Computed values

r2SCAN+D3(BJ) predicts that Zr2PdAl (P4/mmm) has an atomic volume of 18.2 Å^3/atom.

r2SCAN gives rock-salt LaSb an a of 6.563 Å. As measured, it has a = 6.47 Å (rock-salt).